First-principles data

tetragonal Fe$_3$Al (space group I4/mmm) was studied in r²SCAN, where its N(E) within ~0.4 eV of E$_F$ equals 0.720 states/eV per atom, its spin polarization around the Fermi energy equals -47.52 % and its max. atomic spin moment m$_s$ equals 2.519 μ_B. Experiment gives Fe3Al (Fm-3m) an ordered moment of 2.2 μB (for Fe, Fe_I site with eight Fe neighbours, ordered compound). Ni replacing Fe (8-fold site) in monoclinic Fe$_5$Al$_6$ (space group C2/m) (site fraction 1/15) was studied in vdW-DF2, where its N(E) within ~0.4 eV of E$_F$ equals 0.922 states/eV per atom, its spin polarization around the Fermi energy equals -34.68 %, its total magnetic moment per cell equals 8.469 μ_B and its max. atomic spin moment m$_s$ equals 1.912 μ_B. Ta2MnAu9 (space group P4/mmm) was studied in r²SCAN (remark: doubtful), where its N(E) within ~0.4 eV of E$_F$ equals 0.801 states/eV per atom. Within GGA-PBEsol, Sc8Pd4AgHgIn2 (space group P2/m) is found to have a N(E) within ~0.4 eV of E$_F$ of 0.842 states/eV per atom and an alloy formation enthalpy from the R-3m parent compounds Sc$_4$Pd$_2$AgIn and Sc$_4$Pd$_2$HgIn of 0.228 meV per atom. Within r²SCAN, a neutral Zr monovacancy in monoclinic SnZr$_2$MoS$_8$ (space group C2/m) (24-atom simulation cell) is found to have a N(E) within ~0.4 eV of E$_F$ of 0.274 states/eV per atom. Within r²SCAN, Ge substituting for Bi (9-fold site) in Ca5Bi3O (space group Fmmm) (1 in 12) is found to have a N(E) within ~0.4 eV of E$_F$ of 0.152 states/eV per atom. Nb replacing W in rhombohedral Ca$_2$FeWO$_6$ (space group R3) (site fraction 1/4) was studied in HSE, where its N(E) within ~0.4 eV of E$_F$ equals 0.004 states/eV per atom, its total magnetic moment per cell equals 17 μ_B and its max. atomic spin moment m$_s$ equals 4.098 μ_B. A neutral Hf-on-Te antisite defect (site 2 of 3) in monoclinic Hf$_2$STe$_3$ (space group C2/m) (36-atom simulation cell) was studied in r2SCAN+D3(BJ), where its N(E) within ~0.4 eV of E$_F$ equals 0.318 states/eV per atom. tetragonal Fe$_3$Co$_4$Pt (space group I4/mmm) was studied in HSE, where its N(E) within ~0.4 eV of E$_F$ equals 0.339 states/eV per atom, its spin polarization around the Fermi energy equals -38.61 % and its max. atomic spin moment m$_s$ equals 3.415 μ_B. Hf replacing Zr (next to 6 N) in orthorhombic Zr$_3$Ti$_3$C$_2$N$_4$ (space group Pmm2) (x_Hf = 8.33%) was studied in GGA-PBEsol, where its N(E) within ~0.4 eV of E$_F$ equals 0.326 states/eV per atom. Within r²SCAN, triclinic Pt$_3$Au$_2$Cu$_2$ (space group P-1) is found to have a N(E) within ~0.4 eV of E$_F$ of 0.610 states/eV per atom. Sb replacing Si (4-fold site) in orthorhombic MgLa$_2$Zn$_4$Si$_3$ (space group C222) (site fraction 1/9) was studied in optB88-vdW (remark: doubtful), where its N(E) within ~0.4 eV of E$_F$ equals 0.376 states/eV per atom. Within r2SCAN+rVV10, trigonal CoSe (space group P-3m1) is found to have a N(E) within ~0.4 eV of E$_F$ of 0.932 states/eV per atom. Pb replacing Al (site 1 of 2) in tetragonal WPt$_{12}$Al$_3$ (space group P4/mmm) (site fraction 1/6) was studied in r²SCAN, where its N(E) within ~0.4 eV of E$_F$ equals 0.474 states/eV per atom. A neutral Ag monovacancy in monoclinic Sr$_2$Au$_3$Ag (space group Cm) (24-atom simulation cell) was studied in r2SCAN+SOC, where its N(E) within ~0.4 eV of E$_F$ equals 0.321 states/eV per atom. A neutral Ni-on-Pd antisite defect (site 3 of 3) in monoclinic Pd$_3$NiSi$_4$ (space group Pm) (32-atom simulation cell) was studied in MGGAC, where its N(E) within ~0.4 eV of E$_F$ equals 0.286 states/eV per atom. tetragonal Ba$_4$Ca$_5$ (space group I4/mmm) was studied in HSE, where its N(E) within ~0.4 eV of E$_F$ equals 1.195 states/eV per atom. orthorhombic Ir$_7$Cd (space group Immm) was studied in r²SCAN, where its N(E) within ~0.4 eV of E$_F$ equals 0.865 states/eV per atom. A neutral Ca-on-Al antisite in CaCuZnAl (space group R3m) (32-atom cell) was studied in HSE, where its N(E) within ~0.4 eV of E$_F$ equals 0.343 states/eV per atom. Within rVV10, vanadium replacing Pt in 1T-PtSe$_2$ (site fraction 1/9) is found to have a N(E) within ~0.4 eV of E$_F$ of 0.350 states/eV per atom, a spin polarization around the Fermi energy of 32.27 %, a total magnetic moment per cell of 1.7 μ_B and a max. atomic spin moment m$_s$ of 1.609 μ_B. Vanadium replacing Hf in monoclinic Hf$_2$Zr$_3$TiN$_6$ (space group C2/m) (site fraction 1/6) was studied in HSE (remark: doubtful: the cells may be in different spin or electronic states, so their differences needn't come from the stated change), where its N(E) within ~0.4 eV of E$_F$ equals 0.253 states/eV per atom. trigonal SrMgAlSi$_3$ (space group P3m1) was studied in vdW-DF2, where its N(E) within ~0.4 eV of E$_F$ equals 0.372 states/eV per atom and its alloy formation enthalpy from the P6/mmm parent compounds SrMgSi$_4$ and SrMgAl$_4$ equals -45.72 meV per atom. monoclinic Sn$_4$S$_7$Te (space group Pm) was studied in r2SCAN+D3(BJ), where its N(E) within ~0.4 eV of E$_F$ equals 0.084 states/eV per atom. Within r²SCAN, Zr replacing Y in monoclinic La$_2$YSnN (space group P2/m) (site fraction 1/6) is found to have a N(E) within ~0.4 eV of E$_F$ of 0.716 states/eV per atom. Co replacing Cu in cubic Pd$_7$Cu (space group Fm-3m) (site fraction 1/4) was studied in optB86b-vdW (remark: doubtful), where its N(E) within ~0.4 eV of E$_F$ equals 1.394 states/eV per atom and its total magnetic moment per cell equals 6.287 μ_B. Within r2SCAN+SOC, trigonal Ta$_2$Nb$_2$CN$_3$ (space group P-3m1) is found to have a N(E) within ~0.4 eV of E$_F$ of 0.360 states/eV per atom. W replacing vanadium in tetragonal ZrVAg (space group P4/nmm) (site fraction 1/8) was studied in HSE, where its N(E) within ~0.4 eV of E$_F$ equals 0.642 states/eV per atom. Within DFT-LDA, Sb substituting for Te (site 8 of 8) in W2TiMoTe8 (space group P3m1) (1 in 24) is found to have a N(E) within ~0.4 eV of E$_F$ of 0.380 states/eV per atom. Within GGA-PBEsol, Bi replacing Y (next to 5 P and 1 Se) in tetragonal Y$_4$P$_3$Se (space group I4/mmm) (site fraction 1/16) is found to have a N(E) within ~0.4 eV of E$_F$ of 0.213 states/eV per atom. C replacing N (site 1 of 4) in rhombohedral Hf$_3$Ti$_4$N$_7$ (space group R-3m) (x_C = 4.76%) was studied in r²SCAN, where its N(E) within ~0.4 eV of E$_F$ equals 0.352 states/eV per atom. Al replacing Ge (site 2 of 3) in monoclinic LaPtGe$_3$ (space group P2/m) (x_Al = 8.33%) was studied in HISS, where its N(E) within ~0.4 eV of E$_F$ equals 0.254 states/eV per atom. Within r2SCAN+SOC, monoclinic Ta$_2$NbNi$_3$Al$_6$ (space group Cm) is found to have a N(E) within ~0.4 eV of E$_F$ of 0.597 states/eV per atom.